First-principles data

Calculations on an In atom (with a share of the trapped electrons; neighbours O at 2.09, 2.10, 2.30 and 2.31 Å; nearest metal In at 2.74 Å; 2.71 Å from the defect) at interstitial H (charge -1; as a hydroxyl; nearest metals Zn at 2.5 Å, In at 2.7 Å, In at 2.7 Å, Zn at 3.1 Å and In at 3.3 Å) in underdense amorphous InGaZnO4 of density 5.24 g/cm³ with HSE06 ΔSCF on r2SCAN geometries (remark: not checked against measurements; a learned potential made the glass; it may ionize in a larger cell; metals trap two of the electrons, and in HSE06 such forms are almost never as stable as charge +1; includes a lasting rearrangement of the glass; without the cell's charged background, about 0.2 eV higher per unit of positive charge) yield a core-level In 3d binding-energy shift (relative to its element's mean in the defect-free film) of -1.01 eV.